compound  space group  theory  DD-r²SCANH E_g(min. direct) − E_g(fundamental) [eV]
orthorhombic sodium aluminum selenide (NaAlSe2)  Pna21  DD-r2SCANH with spin-orbit coupling  0.00
tetragonal B1 O4 Ta1  I41/a  DD-r2SCANH with spin-orbit coupling  0.16
AgZn4Te4Br  R3m  DD-r2SCANH with spin-orbit coupling  0.00
triclinic ordered Cd0.5Zn0.5S2C2N2  P-1  DD-r2SCANH with spin-orbit coupling  0.30
monoclinic sodium lithium niobium oxide (Na2LiNbO4)  P2/c  DD-r2SCANH with spin-orbit coupling  0.08
hexagonal rubidium zinc sulfide (Rb6ZnS4)  P63mc  DD-r2SCANH with spin-orbit coupling  0.00
PbCd(CO3)2  R-3  DD-r2SCANH with spin-orbit coupling  0.15
rhombohedral cesium lead fluoride (CsPbF3)  R3c  DD-r2SCANH with spin-orbit coupling  0.04
tetragonal potassium lithium lanthanum fluoride (KLi2LaF6)  P4/mmm  DD-r2SCANH with spin-orbit coupling  0.02
cubic lithium copper arsenide (Li2CuAs)  F-43m  DD-r2SCANH with spin-orbit coupling  0.00
CuAl4Sb3Te2  I-4m2  DD-r2SCANH with spin-orbit coupling  0.00
spinel ZnRh2O4  -  DD-r2SCANH with spin-orbit coupling  0.00
monoclinic B3 N5 O1 Si2  Cm  DD-r2SCANH  0.15
AlRh(BO3)2  R-3  DD-r2SCANH with spin-orbit coupling  0.14
La2MgSnO6  R-3  DD-r2SCANH with spin-orbit coupling  0.11
NaLiBa2F6  Fm-3m  DD-r2SCANH with spin-orbit coupling  0.00
AgBi(CO3)2  R-3  DD-r2SCANH with spin-orbit coupling  0.00
Rb(AsF3)(BF4)  R3  DD-r2SCANH with spin-orbit coupling  0.04
ZrTiO4  Cmm2  DD-r2SCANH with spin-orbit coupling  0.33
monoclinic Ba3 O9 Si2 Sn1  C2/c  DD-r2SCANH with spin-orbit coupling  0.04
tetragonal calcium magnesium silicide (CaMgSi)  P4/nmm  DD-r2SCANH  0.03
tetragonal barium zirconium nitride (BaZrN2)  P4/nmm  DD-r2SCANH with spin-orbit coupling  0.00
monoclinic Li1 O8 Sb3  P21/c  DD-r2SCANH with spin-orbit coupling  0.00
monoclinic F3 H2 N1 Zn2  Pc  DD-r2SCANH with spin-orbit coupling  0.05
monoclinic As1 Ba1 S3  P21/c  DD-r2SCANH with spin-orbit coupling  0.09
tetragonal BaWO4  -  DD-r2SCANH with spin-orbit coupling  0.06
orthorhombic cesium palladium selenide (Cs2PdSe2)  Immm  DD-r2SCANH with spin-orbit coupling  0.49
cubic strontium lutetium rhenium hydride (SrLuReH6)  F-43m  DD-r2SCANH with spin-orbit coupling  0.00
rhombohedral Cl2 Sn2 Te1  R-3m  DD-r2SCANH with spin-orbit coupling  0.00
tetragonal mercury indium sulfide (HgIn2S4)  I-4  DD-r2SCANH with spin-orbit coupling  0.00
tetragonal Cd2 Cl1 P1  I-42d  DD-r2SCANH with spin-orbit coupling  0.08
rhombohedral ordered CsBr0.5Cl2.5  R-3m  DD-r2SCANH with spin-orbit coupling  0.12